Simulation summary

## Si, Zr interstitial (Zrᵢ), charge +2, spin 1, about C3v symmetry, nucleus: Si with 4 Si at 2.33 to 2.36 Å, 4.85 Å from the atom with the most spin, mean of 3 alike
PBEsol on HSE06 geometries results
remark: the isotropic part lacks core polarization
²⁹Si isotropic hyperfine coupling constant: -7.82 MHz
silicon-29 dipolar hyperfine coupling constant (A∥ − A_iso)/2: -0.72 MHz